DFT results

rhombohedral MgGeSi2O6 in #146 | LDA (remark: doubtful: it includes the strain energy of another functional's geometry) | formation energy: -2.61 eV/atom